Simulation summary

formula & symmetry & functional & gravimetric heat capacity at constant volume (298 K) [J g⁻¹ K⁻¹] \\
\hline
AlSiO3 & P-31m & DFT (r2SCAN) & 0.741 \\